formula	symmetry	case	theory	remark	E_surf [J/m^2]
CuMnS2	I-42d	(110) surface	r²SCAN	-	0.6
BaCuP (barium copper phosphide)	P6_3/mmc	(10-11) face	r2SCAN+rVV10	-	0.9
Ir2Si3Se3	R-3	(10-11) face	r2SCAN+rVV10	-	1.3
Sc-W-Re compound Sc3WRe5	R-3m	(10-11) face	GGA-PBEsol	-	2.8
Ba5BeB2N6	I4/mmm	(100) face	r2SCAN+rVV10	may be polar	1.4
Na4HgTe2 (sodium mercury telluride)	P4/mmm	(201) face	r2SCAN+rVV10	-	0.3
RbGaSe2 (rubidium gallium selenide)	C2/c	(100) face	r2SCAN+rVV10	-	0.3
La4PdO7 (lanthanum palladium oxide)	C2/m	(100) face	r²SCAN	-	1.0
Zr4Ni4SnGe3 (zirconium nickel tin germanide)	P-43m	(310) face, non-spin-polarized	r2SCAN+rVV10	may be polar	2.5
Ba-Pd-Hg compound Ba3Pd8Hg	R3m	(0001) face	r²SCAN	-	0.9
TiV2C3 (titanium vanadium carbide)	C2/m	(131) face	r²SCAN	-	1.5
GaBS2	P6_3mc	(11-20) face	r2SCAN+rVV10	-	0.7
Ca-Ni-Au compound Ca4NiAu7	Pm	(100) face, non-spin-polarized	r²SCAN	-	0.9
Y-Pd-In compound Y6Pd16In7	Fm-3m	(331) face	r²SCAN	-	1.3
Zr-Ni-Al compound Zr3Ni6Al2	R-3m	(0001) face, non-spin-polarized	r²SCAN	-	1.9
Y-Pd compound Y3Pd2	P4/mbm	(001) face	r²SCAN	-	1.2